Simulation summary

harmonic transition-state theory on r2SCAN+rVV10//rev-vdW-DF2 run on CH₃C(C)C* → CH₂C(C)C* + H* on Ru(101̄5) (remark: the same calculation in rev-vdW-DF2 missed its lab check on barriers) finished: log10 of the forward rate constant in s⁻¹ at 200 °C = 8.4, log10 of the forward rate constant in s⁻¹ at 300 °C = 9.1, log10 of the forward rate constant in s⁻¹ at 400 °C = 9.6, log10 of the reverse rate constant in s⁻¹ at 300 °C, per site at unit coverages = 6.1
harmonic transition-state theory on rev-vdW-DF2 run on elementary step C₂H₄* + O* → CH₂CH* + OH* on Mo(110) (remark: this method missed its lab check on barriers) finished: log10 of the forward rate coefficient in s⁻¹ per surface site at 200 °C, for unit coverages of the reactants = -0.9, log10 of the forward rate coefficient in s⁻¹ per surface site at 300 °C, for unit coverages of the reactants = 1.6, log10 of the forward rate coefficient in s⁻¹ per surface site at 400 °C, for unit coverages of the reactants = 3.3, log10 of the reverse rate constant in s⁻¹ at 300 °C, per site at unit coverages = 6.8